HSE06 on r2SCAN+rVV10 geometries gives wurtzite-structure Al₀.₇₅Sc₀.₂₅N with 6.25% cation-site occupancy by hafnium and 2.08% charge-compensating metal-site vacancies ((0001) film under -3% biaxial strain, one quasirandom Al₃₂Sc₁₂Hf₃N₄₈ supercell, lowest of the unconstrained polarization-reversal paths found, 48 f.u. reversed) (remark: not checked against measurements) a switching barrier Eb of 71.6 meV per formula unit.

r²SCAN predicts that Mg and Hf co-doped wurtzite GaN (16.7% and 16.7% of cation sites, respectively) ((0001) film under +2% biaxial strain, one quasirandom Ga₃₂Mg₈Hf₈N₄₈ supercell, lowest of the unconstrained polarization-reversal paths found, 48 f.u. reversed) (remark: not checked against measurements) has a switching barrier Eb of 77.7 meV per formula unit.

HSE06 on r2SCAN+rVV10 geometries predicts that carbon-doped polar orthorhombic Hf₀.₅Zr₀.₅O₂ (space group Pca2_1), C on 1.56% of anion sites, compensating V_O on 1.56% of O sites (no applied stress, one quasirandom Hf₁₆Zr₁₆CO₆₂ supercell, single-domain homogeneous reversal, Pbcm-mediated, O crossing from one side of the cation planes to the other) (remark: not checked against measurements) has a switching barrier Eb of 202.4 meV per formula unit.

r²SCAN predicts that wurtzite ZnO with Be on 25% of the cation sites ((0001) film at -3% biaxial strain, one quasi-random Zn36Be12O48 cell, lowest unconstrained path found for polarization reversal in 48 formula units) (remark: not checked against measurements) has a switching barrier Eb of 43.1 meV per formula unit.

r2SCAN+rVV10 gives Pca2₁ HfO₂ with 6.25% Sc on cation sites, compensated by vacancies on 1.56% of O sites ((111) layer under equibiaxial strain of +3%, one Hf₃₀Sc₂O₆₃ special quasi-random cell, domain-wall-free switching with interchange of spacer and polar sublayers) (remark: not checked against measurements) a switching barrier Eb of 52.1 meV per formula unit, a relative energy of the reversed state (initial state = 0, dopants not redistributed) of 0.0 meV per formula unit, a switched charge density along c divided by two (Ps) of 39.6 μC cm⁻² and an out-of-plane spontaneous polarization of 22.2 μC cm⁻².

r2SCAN+rVV10 predicts that HfO₂ in the polar orthorhombic Pca2_1 structure with Mg replacing 3.12% of the cations and O vacancies on 1.56% (compensating) and 1.56% (uncompensated) of the O sites (no applied stress, one quasirandom Hf₃₁MgO₆₂ supercell, single-domain homogeneous reversal, Pbcm-mediated, O crossing from one side of the cation planes to the other) (remark: not checked against measurements) has a switching barrier Eb of 158.8 meV per formula unit, a relative energy of the reversed state (initial state = 0, dopants not redistributed) of 10.2 meV per formula unit and a switched charge density along c divided by two (Ps) of 66.7 μC cm⁻².

GGA-PBEsol gives polar orthorhombic (Pca21) Hf0.5Zr0.5O2 with Se on 6.25% of the anion sites (stress-free, one quasi-random Hf16Zr16O60Se4 cell, uniform polarization reversal with oxygen crossing the cation planes, through Pbcm) (remark: not checked against measurements) a switching barrier Eb of 56.4 meV per formula unit, a relative energy of the reversed state (initial state = 0, dopants not redistributed) of 9.1 meV per formula unit and a switched charge density along c divided by two (Ps) of 52.4 μC cm⁻².

r²SCAN predicts that yttrium-doped wurtzite AlN (8.33% of cation sites) ((0001) film with εxx = εyy = +3% in the film plane, one Al₄₄Y₄N₄₈ SQS supercell, all dipoles reversed together via the layered hexagonal structure) (remark: not checked against measurements) has a switching barrier Eb of 215.6 meV per formula unit and a relative energy of the reversed state (initial state = 0, dopants not redistributed) of 0.5 meV per formula unit.